MgO (space group Fm-3m), N on O's site next to interstitial H, charge -1, spin 1/2, about Cs symmetry, nucleus: Mg with 1 H at 1.85 Å, 1 N at 2.03 Å and 5 O at 2.09 to 2.26 Å, 1.85 Å from the atom with the most spin by hybrid DFT (HSE06) (remark: this charge is never the stable one; the isotropic part lacks core polarization) -> isotropic part of the ²⁵Mg hyperfine tensor 0.06 MHz, anisotropic ²⁵Mg hyperfine coupling constant b (A∥ = a + 2b) -0.83 MHz